PBEsol on r²SCAN geometries gives Cl on O's site (2.3 Å into the monoclinic ZrO2(010) from the electrode's outer plane; nearest its centre are Cl at 0.0 Å, Zr at 2.5 Å and Ti at 2.5 Å) in a stack of monoclinic ZrO2(010) between TiN(001) electrodes (remark: atoms' shifts narrowly missed their lab check; one small model of the interface; the stack has a lower, rebuilt form; includes a wider rearrangement of the stack; the stack's own moments are left out) an initial-state Zr 3d binding-energy shift caused by the defect (one atom 2.5 Å from the defect's centre) of 0.23 eV, an initial-state Ti 2p binding-energy shift caused by the defect (one atom 2.5 Å from the defect's centre) of -0.19 eV, an initial-state Zr 3d binding-energy shift caused by the defect (one atom 2.6 Å from the defect's centre) of 0.65 eV, an initial-state O 1s binding-energy shift caused by the defect (one atom 2.8 Å from the defect's centre) of 0.46 eV, an initial-state O 1s binding-energy shift caused by the defect (one atom 2.9 Å from the defect's centre, the lower in value of 2 sorts there) of 0.07 eV and an initial-state O 1s binding-energy shift caused by the defect (one atom 2.9 Å from the defect's centre, the higher in value of 2 sorts there) of 0.22 eV.